SiO2-covered Si(111) (model #2), O atom (bonded to 1 Si at 1.55 Å; 0.0 Å from the defect's centre; 0.8 Å into the amorphous SiO2 from the interface) at an O dangling bond (backed by one Si) (charge -1; 0.8 Å into the amorphous SiO2 from the interface) in a stack
functional: r2SCAN ΔSCF on HSE06 geometries
remark: atoms' shifts narrowly missed their lab check; one small model of the interface
O 1s core-level shift (CLS) referenced to the same atom in the defect-free cell: -4.30 eV

amorphous InGaZnO_x (In/Ga/Zn molar ratio 3/1/1), O atom (neighbours Ga at 1.86 Å (which has 4 O), In at 2.06 Å (4 O), In at 2.18 Å (6 O)), defect-free, quenched sample 5
functional: r2SCAN ΔSCF
remark: not checked against measurements; a learned potential made the glass
XPS chemical shift ΔEb of the O 1s level relative to its mean in the defect-free film: 0.07 eV

monoclinic HfO2 (P21/c), defect pair of Al replacing Hf and W replacing Hf, charge +1, atom: O with 1 W at 1.90 Å, 2 Hf at 2.14 to 2.20 Å and 1 O at 2.42 Å, 1.9 Å from the defect
functional: HSE06 ΔSCF on r2SCAN geometries
remark: such values missed their lab check
ΔEB(O 1s) relative to the same site in the perfect lattice: 0.39 eV
O 1s core-level binding energy shift relative to the average over O sites in the perfect crystal: 0.65 eV

hydroxylated anatase TiO2(001) surface (4.7 terminal OH/nm²), O atom (in C6H18N3O3Ti; bonded to H and O; donating an H bond to O) of the adsorbed product of the step O-Ti(NMe2)3* + O3 → O-Ti(NMe2)2(NMeCH2-OOOH)* (earlier: Ti(NMe2)4 binds at O-H and loses NMe2 as HNMe2), coverage 0.78 per nm²
functional: r2SCAN ΔSCF on r2SCAN+rVV10 geometries
remark: not checked against measurements; the real surface's full reconstruction is left out; the product may have lower forms; less sure, as electrons probably drifted into a level that the hole pulls down
O 1s binding energy shift relative to O bonded to O in gas-phase O3: -2.74 eV
ΔBE_final-state(O 1s) relative to O bonded to O in O3(g): -1.99 eV

hydroxylated (0001) surface of wurtzite ZnO with 5.6 bridging OH groups per nm², O atom (in HO2; bonded to O, and to 2 Zn of the surface) of the adsorbed product of the step OH* + H2O2 → OOH* + H2O, coverage 0.92 per nm²
functional: HSE06 ΔSCF on r2SCAN+rVV10 geometries
remark: not checked against measurements; the slab has an unscreened polarization field; the product may have lower forms; less sure, as electrons probably drifted into a level that the hole pulls down
O 1s CLS vs. gaseous H2O2 (O site bonded to H and O): -6.13 eV

amorphous InGaZnO_x (In/Ga/Zn molar ratio 1/2/1), O atom (neighbours Ga at 1.81 Å (which has 4 O), Ga at 1.86 Å (4 O)), defect-free, quenched sample 8
functional: LAK ΔSCF on r2SCAN geometries
remark: not checked against measurements; a learned potential made the glass
XPS chemical shift ΔEb of the O 1s level relative to its mean in the defect-free film: 0.32 eV

SiO2 on 3C-SiC(001), O atom (bonded to 2 Si at 1.62 Å with an angle of 170°; 5.0 Å into the amorphous SiO2 from the interface) in a stack
functional: PBEsol ΔSCF on HSE06 geometries
remark: atoms' shifts narrowly missed their lab check; one small model of the interface
EB − ⟨EB⟩ for O 1s (average taken inside the amorphous SiO2): 0.16 eV
O 1s XPS shift (initial-state part, referenced to the average peak position inside the amorphous SiO2 film): 0.18 eV
core-hole screening contribution to the O 1s shift with respect to the average line in the interior of the amorphous SiO2: -0.02 eV

Ga2O3 (amorphous), O atom (neighbours Ga at 1.87 Å (which has 4 O), Ga at 1.90 Å (5 O), Ga at 1.96 Å (4 O); 2.37 Å from the defect) at interstitial H (charge -1; as H on metal; nearest metals Ga at 1.7 Å, Ga at 1.9 Å, Ga at 2.8 Å, Ga at 3.2 Å and Ga at 3.3 Å)
functional: r2SCAN ΔSCF
remark: not checked against measurements; a learned potential made the glass; usually not the lowest form at this charge; without the cell's charged background, about 0.2 eV higher per unit of positive charge
XPS chemical shift ΔEb of the O 1s level relative to its mean in the defect-free film: -0.93 eV

α-quartz GeO2 (P3121), defect pair of Si replacing Ge and Si replacing Ge, charge 0, atom: O with 2 Si at 1.62 to 1.63 Å, 1.6 Å from the defect
functional: PBEsol ΔSCF on r2SCAN geometries
remark: such values missed their lab check
ΔEB(O 1s) relative to the perfect crystal: 0.28 eV

bilayer of a-HfO2 on top of a-In2O3, O atom (bonded to 3 In at 2.04 to 2.30 Å; 3.7 Å from the defect's centre; 4.1 Å into the amorphous In2O3 from the interface) at an O vacancy with 2 N in place of 2 O beside it (charge +3; spin moment 1 μB; 1.0 Å into the amorphous In2O3 from the interface) in a stack
functional: PBEsol ΔSCF on HSE06 geometries
remark: atoms' shifts narrowly missed their lab check; one small model of the interface; the mean of any spin-split line; includes a wider rearrangement of the stack; an unsure alignment; atoms move off their sites; the defect has rebonded away from its first site
O 1s core-level shift (CLS) referenced to the same atom in the defect-free cell: 0.29 eV

SiO2/GaN (polar faces), added O atom (bonded to 3 Ga at 1.89 to 1.90 Å; 1.0 Å into the GaN from the interface at the N face (000-1) of GaN) at an N dangling bond (backed by three Ga) with O in place of the N (charge 0; 1.0 Å into the GaN from the interface at the N face (000-1) of GaN) in a stack
functional: PBEsol ΔSCF on HSE06 geometries
remark: atoms' shifts narrowly missed their lab check; one small model of the interface; includes this model's interface dipole
oxygen 1s binding energy minus its average over the interior of the amorphous SiO2 lacking the defect: -0.49 eV
O 1s core-level shift in the initial-state approximation, relative to the average for atoms inside the amorphous SiO2 in the absence of the defect: 1.16 eV
O 1s CLS, screening part (ref. mean line inside defect-free a-SiO2): -1.65 eV

amorphous gallium-zinc oxide (1:2 Ga:Zn), O atom (neighbours Ga at 1.92 Å (which has 4 O), Ga at 1.93 Å (4 O), Zn at 1.94 Å (3 O); 2.93 Å from the defect) at an O vacancy holding one H (charge +1; as H on metal; the missing O was bonded to 1 Ga and 3 Zn; nearest metals Ga at 1.9 Å, Zn at 2.0 Å, Zn at 2.5 Å, Zn at 2.6 Å and Zn at 3.5 Å)
functional: r2SCAN ΔSCF
remark: not checked against measurements; a learned potential made the glass; without the cell's charged background, about 0.2 eV higher per unit of positive charge
XPS chemical shift ΔEb of the O 1s level relative to its mean in the defect-free film: 0.30 eV

A-La2O3, defect pair of Si replacing La and the H interstitial, charge +2, atom: O with 5 La at 2.40 to 2.79 Å, 3.7 Å from the defect
functional: r2SCAN ΔSCF
remark: such values missed their lab check
ΔEB(O 1s) relative to the same site in the perfect lattice: -0.08 eV
O 1s core-level binding energy shift relative to the average over O sites in the perfect crystal: -0.34 eV
O 1s BE shift due to initial-state effects, relative to the same lattice site in the pristine bulk: -0.17 eV
final-state relaxation contribution to the O 1s BE shift from the perfect-lattice value at the same site: 0.09 eV

α-Al2O3, defect pair of Si replacing Al and Zr replacing Al, charge 0, atom: O with 1 Si at 1.72 Å and 3 Al at 1.89 to 2.13 Å, 1.7 Å from the defect
functional: r2SCAN ΔSCF
remark: such values missed their lab check
ΔEB(O 1s) relative to the perfect crystal: 0.62 eV
O 1s BE shift due to initial-state effects, relative to the perfect lattice: 0.90 eV
final-state contribution to the O 1s core-level shift relative to the perfect crystal: -0.28 eV

4H-SiC, defect pair of O replacing C and S replacing C, 4H polytype, charge 0, on the C site with 4 Si at 1.89 Å and the C site with 4 Si at 1.88 to 1.90 Å, atom: O with 2 Si at 1.62 to 1.67 Å, part of the defect
functional: PBEsol ΔSCF on r2SCAN geometries
remark: such values missed their lab check
O 1s binding energy minus that of oxygen substituting for carbon in charge state +2: -3.16 eV

orthorhombic Hf0.5Zr0.5O2(100) on amorphous Al2O3, O atom (bonded to 3 Al at 1.78 to 1.83 Å; 2.6 Å from the defect's centre; 2.3 Å into the amorphous Al2O3 from the interface) at an O vacancy (charge 0; at the interface) in a stack
functional: r2SCAN ΔSCF on HSE06 geometries
remark: atoms' shifts narrowly missed their lab check; one small model of the interface; the alloy is an ordered stand-in
O 1s core-level shift (CLS) referenced to the same atom in the defect-free cell: -0.02 eV

amorphous Ga-Zn oxide (Ga:Zn = 1:1), O atom (neighbours Zn at 1.89 Å (which has 3 O), Zn at 1.91 Å (3 O), Zn at 1.95 Å (4 O), Zn at 2.13 Å (4 O); 2.73 Å from the defect) at an O vacancy (charge +2; the missing O was bonded to 1 Ga and 2 Zn; nearest metals Ga at 2.3 Å, Zn at 2.4 Å, Zn at 2.9 Å, Ga at 2.9 Å and Ga at 3.1 Å)
functional: r2SCAN ΔSCF
remark: not checked against measurements; a learned potential made the glass; without the cell's charged background, about 0.2 eV higher per unit of positive charge
XPS chemical shift ΔEb of the O 1s level relative to its mean in the defect-free film: 0.10 eV

Al2O3/Ga-terminated GaAs(001), O atom (bonded to 1 Al at 1.76 Å, 1 Ga at 1.85 Å and 1 Mg at 1.99 Å; bonded to the added Mg; 0.5 Å into the amorphous Al2O3 from the interface) at a Ga dangling bond (backed by two As and one O) with Mg in place of the Ga (charge 0; at the interface) in a stack
functional: HSE06 ΔSCF
remark: atoms' shifts narrowly missed their lab check; one small model of the interface; includes a wider rearrangement of the stack; atoms move off their sites; the defect has rebonded away from its first site
oxygen 1s binding energy minus its average over the interior of the amorphous Al2O3 lacking the defect: -1.74 eV

Si4O5N2 film on the Si(001) substrate, O atom (bonded to 3 Si at 1.75 to 1.85 Å; 0.1 Å from the defect's centre; 0.3 Å into the amorphous Si4O5N2 from the interface) at an N vacancy (charge +1; 0.4 Å into the amorphous Si4O5N2 from the interface) in a stack
functional: PBEsol ΔSCF on HSE06 geometries
remark: atoms' shifts narrowly missed their lab check; one small model of the interface; atoms move off their sites
O 1s core-level shift (CLS) referenced to the same atom in the defect-free cell: 1.77 eV
initial-state part of the defect-induced O 1s BE shift (same atom, with vs. without the defect): 2.17 eV
final-state contribution to the O 1s core-level shift relative to the same atom without the defect: -0.40 eV

amorphous InGaZnO_x (In/Ga/Zn molar ratio 2/3/1), O atom (neighbours Ga at 1.91 Å (which has 4 O), Ga at 2.12 Å (4 O), In at 2.15 Å (5 O), In at 2.57 Å (6 O); 2.4 Å from the defect) at an O vacancy (charge 0; the missing O was bonded to 2 In and 2 Ga; nearest metals In at 1.9 Å, Ga at 1.9 Å, Ga at 2.4 Å, In at 2.4 Å and In at 3.6 Å)
functional: LAK ΔSCF on r2SCAN geometries
remark: not checked against measurements; a learned potential made the glass
XPS chemical shift ΔEb of the O 1s level relative to its mean in the defect-free film: 0.22 eV

amorphous Al2O3 on amorphous In3GaZn2O8, O atom (bonded to 3 Al at 1.76 to 1.79 Å; 1.4 Å into the amorphous Al2O3 from the interface) in a stack
functional: PBEsol ΔSCF on HSE06 geometries
remark: atoms' shifts narrowly missed their lab check; one small model of the interface
EB − ⟨EB⟩ for O 1s (average taken inside the amorphous Al2O3): 0.62 eV
O 1s XPS shift (initial-state part, referenced to the average peak position inside the amorphous Al2O3 film): 0.53 eV
core-hole screening contribution to the O 1s shift with respect to the average line in the interior of the amorphous Al2O3: 0.09 eV

bare TiN(100), O atom (in CH3O; bonded to C, and to Ti of the surface) of the adsorbed product of the step MeOH → OMe* + H* (MeOH dissociates at a bond to H), coverage 0.86 per nm²
functional: r2SCAN ΔSCF on r2SCAN+rVV10 geometries
remark: not checked against measurements; the program warned about the relaxation's electronic state; the product may have lower forms
core-level O 1s binding-energy shift (relative to O bonded to H and C in gaseous MeOH, after adding the adsorbate-free surface's work function): -5.20 eV
initial-state part of the O 1s shift (relative to O bonded to H and C in gaseous MeOH, after adding the adsorbate-free surface's work function): -1.16 eV
final-state (screening) part of the O 1s shift (relative to O bonded to H and C in gaseous MeOH, after adding the adsorbate-free surface's work function): -4.04 eV

Pt(111) with one fcc-bound O atom per four top-layer Pt atoms (2×2 periodicity), O atom (in C9H9O3Ru; bonded to C; O-C 1.17 Å; one of 2 alike) of the adsorbed product of the step Ru(dmbd)(CO)3 → C9H9O3Ru* + H* (Ru(dmbd)(CO)3 dissociates at a C-H bond of one of the diene's methyls; dmbd = 2,3-dimethylbutadiene), coverage 0.94 per nm²
functional: RPBE ΔSCF on r2SCAN+rVV10 geometries
remark: not checked against measurements; the program warned about the relaxation's electronic state; the product may have lower forms
ΔBE(O 1s) vs. O bonded to C in Ru(dmbd)(CO)3(g) (adsorbate-free surface work function added): -2.44 eV

amorphous HfO2 on amorphous InGaZnO4, O atom (bonded to 1 Ga at 1.83 Å and 2 Zn at 1.91 to 1.97 Å; 4.8 Å from the defect's centre; 1.4 Å into the amorphous InGaZnO4 from the interface) at an O vacancy (charge 0; 2.4 Å into the amorphous InGaZnO4 from the interface) in a stack
functional: r2SCAN ΔSCF on HSE06 geometries
remark: atoms' shifts narrowly missed their lab check; one small model of the interface; includes a wider rearrangement of the stack; atoms move off their sites; not converged with the cell's size
oxygen 1s binding energy minus its average over the interior of the amorphous InGaZnO4 lacking the defect: -0.75 eV

orthorhombic Hf0.5Zr0.5O2 between W(001) electrodes with 6.0 more O per nm², O atom (bonded to 2 W at 2.03 to 2.45 Å and 2 Hf at 2.12 to 2.35 Å; 2.4 Å from the defect's centre; 1.7 Å into the orthorhombic Hf0.5Zr0.5O2 from the electrode's outer plane that the polarization points away from) at interstitial H (0.9 Å outside the electrode's outer plane that the polarization points away from) in a stack
functional: r2SCAN ΔSCF
remark: atoms' shifts narrowly missed their lab check; one small model of the interface; the stack has a lower, rebuilt form
O 1s core-level shift (CLS) referenced to the same atom in the defect-free cell: -0.08 eV

amorphous indium-zinc oxide (2:1 In:Zn), O atom (of a hydroxyl; neighbours Zn at 2.00 Å (which has 4 O), Zn at 2.08 Å (5 O), In at 2.30 Å (6 O); H at 0.976 Å; 0.98 Å from the defect) at interstitial H (charge -1; as a hydroxyl; nearest metals Zn at 2.4 Å, Zn at 2.5 Å, In at 2.7 Å, In at 2.8 Å and In at 3.0 Å)
functional: r2SCAN ΔSCF
remark: a learned potential made the glass; metals trap two of the electrons, and in HSE06 such forms are almost never as stable as charge +1; includes a lasting rearrangement of the glass; without the cell's charged background, about 0.2 eV higher per unit of positive charge
XPS chemical shift ΔEb of the O 1s level relative to its mean in the defect-free film: 1.18 eV

cubic Sc2O3, defect pair of F replacing O and Zr replacing Sc, charge 0, on the Sc site with 6 O at 2.08 to 2.16 Å, atom: O with 3 Sc at 2.13 to 2.17 Å, 1 Zr at 2.15 Å and 1 F at 2.76 Å, 2.2 Å from the defect
functional: HSE06 ΔSCF on r2SCAN geometries
remark: such values missed their lab check
ΔEB(O 1s) relative to the perfect crystal: 0.33 eV

HfO2 on Si(001), O atom (bonded to 1 Si at 1.63 Å and 1 Hf at 2.08 Å with an angle of 131°; 2.0 Å from the defect's centre; 0.9 Å into the amorphous HfO2 from the interface) at a Si vacancy (charge 0; 0.4 Å into the Si from the interface) in a stack
functional: HSE06 ΔSCF
remark: atoms' shifts narrowly missed their lab check; one small model of the interface
oxygen 1s binding energy minus its average over the interior of the amorphous HfO2 lacking the defect: -0.27 eV

amorphous InGaZnO_x (In/Ga/Zn molar ratio 1/4/1), O atom (neighbours Ga at 1.87 Å (which has 4 O), Ga at 1.94 Å (4 O), Ga at 2.07 Å (5 O), In at 2.43 Å (6 O); 3.42 Å from the defect) at an O vacancy holding one H (charge +1; as H on metal; the missing O was bonded to 1 In, 1 Ga and 2 Zn; nearest metals Zn at 1.9 Å, Zn at 1.9 Å, In at 2.2 Å, Ga at 2.5 Å and Ga at 3.6 Å)
functional: LAK ΔSCF on r2SCAN geometries
remark: not checked against measurements; a learned potential made the glass; without the cell's charged background, about 0.2 eV higher per unit of positive charge
XPS chemical shift ΔEb of the O 1s level relative to its mean in the defect-free film: 0.89 eV

amorphous InGaZnO_x (In/Ga/Zn molar ratio 10/1/1), O atom (neighbours In at 2.15 Å (which has 5 O), In at 2.15 Å (5 O), In at 2.16 Å (5 O), In at 2.26 Å (6 O)), defect-free, quenched sample 5
functional: HSE06 ΔSCF on r2SCAN geometries
remark: not checked against measurements; a learned potential made the glass
XPS chemical shift ΔEb of the O 1s level relative to its mean in the defect-free film: 0.27 eV

GaN, defect pair of Li replacing Ga and O replacing N, charge -1, atom: O with 3 Ga at 1.94 to 1.95 Å and 1 Li at 2.12 Å, part of the defect
functional: r2SCAN ΔSCF
remark: such values missed their lab check
O 1s binding energy minus that of oxygen substituting for nitrogen in charge state +1: -1.27 eV
initial-state contribution to the O 1s core-level shift relative to substitutional O on the N site in charge state +1: -1.51 eV
final-state screening term in ΔEB(O 1s) relative to O_N(q = +1): 0.24 eV

bixbyite In2O3 (Ia-3), Hf on In's site next to interstitial F, charge 0, on the In site with 6 O at 2.13 to 2.23 Å, atom: O with 1 Hf at 2.06 Å, 3 In at 2.08 to 2.62 Å and 1 F at 2.38 Å, 2.1 Å from the defect
functional: HSE06 ΔSCF on r2SCAN geometries
remark: such values missed their lab check
ΔEB(O 1s) relative to the perfect crystal: -0.42 eV